DFT results

r²SCAN+rVV10//rev-vdW-DF2 predicts that BH3 adsorbed on Ru(0001) precovered with 3.1 Me-amd per nm² (1.59 nm² cell, Me-amd: N,N'-dimethylacetamidinate) (remark: the same calculation in rev-vdW-DF2 missed its lab check on clean surfaces) has an adsorbate binding energy (negative = attractive) of -2.90 eV.

ωB97X-D3(BJ) gives the reactant complex of the gas-phase ligand exchange Ru(acac)2(CO)2 + BH3 → RuH(acac)(CO)2 + BH2OC(CH3)(CHC(CH3)(O)) (singlet; acac: acetylacetonate) a Ru–O distance (bond broken in the reaction) of 2.06 Å, a Mayer bond order of the Ru–O bond broken in the reaction of 0.69, a B–H distance (bond broken in the reaction) of 1.21 Å, a Mayer bond order of the B–H bond broken in the reaction of 0.98, a d(Ru–H) for the bond formed by the reaction of 3.06 Å and a Ru-H MBO (bond formed on reaction) of 0.00.

harmonic transition-state theory on r²SCAN+rVV10//rev-vdW-DF2 gives the reaction Al(C2H5)2(hfac)* → Al(C2H5)(hfac)* + C2H5* on Al/Cu-terminated θ-CuAl2(101) (hfac: hexafluoroacetylacetonate) (remark: the same calculation in rev-vdW-DF2 missed its lab check on barriers; an earlier saddle may be higher; further bonds break past the saddle) a log10 of the rate constant of the forward reaction in s⁻¹ at 200 °C of 9.9, a log10 of the rate constant of the forward reaction in s⁻¹ at 300 °C of 10.5, a log10 of the rate constant of the forward reaction in s⁻¹ at 400 °C of 11.0, a common logarithm of the rate constant of the back reaction in s⁻¹ per site, at 300 °C and unit coverages of 4.6 and a log10 γ at 300 °C, γ = reaction probability per gas-surface collision of 0.0.

HSE06 gives vanadium (V, which isn't a vacancy) on Al's site in wurtzite AlN (P63mc) (net spin 2 μB at charge 0 and 3 μB at charge -1) (remark: such barriers missed their lab check, and real ones can be far lower) a Marcus-theory energy barrier to electron capture, initial charge 0 of 0.01 eV.

HSE06 on r²SCAN geometries predicts that an In atom (with a share of the trapped electrons; neighbours O at 2.08, 2.18 and 2.22 Å; nearest metal Zn at 2.97 Å; 5.04 Å from the defect) at an O vacancy holding one H (charge -1; as H on metal; the missing O was bonded to 1 In and 2 Zn; nearest metals Zn at 1.7 Å, Zn at 1.9 Å, In at 2.1 Å, Zn at 3.3 Å and Zn at 3.5 Å) in In-Zn-O in the amorphous phase (In:Zn at. ratio 1:1) (remark: such values missed their lab check, which had only other elements; a learned potential made the glass; it may ionize in a larger cell; metals trap two of the electrons, and in HSE06 such forms are almost never as stable as charge +1; the sign means little, as η is near 1) has a quadrupole coupling constant C_Q of ¹¹⁵In of 292 MHz and an EFG tensor asymmetry of 0.98.

optB88-vdW//rev-vdW-DF2 gives the reaction SiI2N(C(CH3)(NCH(CH3)2))(CH(CH3)2)* → iPr-amd* + SiI2* on Ni/Si-terminated NiSi(010) (axes b < a < c) (iPr-amd: N,N'-diisopropylacetamidinate) (remark: the same calculation in rev-vdW-DF2 missed its lab check) an intrinsic activation energy of the surface step, from the adsorbed reactant of 0.59 eV.

r²SCAN+rVV10 gives wurtzite GaN with Li on 8.33% of the cation sites and Hf on 16.7% of the cation sites (stress-free, one quasi-random Ga36Hf8Li4N48 cell, uniform polarization reversal through the layered hexagonal structure) (remark: this method missed its lab check; real films switch at far lower fields) an intrinsic Ec from the steepest slope of the path (forward) of 22.6 MV/cm and a backward-switching intrinsic Ec, from the steepest gradient of the energy–polarization path of 24.3 MV/cm.

optB88-vdW//rev-vdW-DF2 predicts that NiCl₂* → NiCl* + Cl* on H-precovered, Si-terminated NiSi₂(111) (7.8 H/nm²) (lateral cell area: 1.15 nm²) (remark: this method puts whole depositions too far uphill; the layer rearranges into a higher form than its reference, and a lower one may exist; it may split as it lands; an adsorbed state may be short-lived) has a ΔrE for separately adsorbed species of -0.34 eV.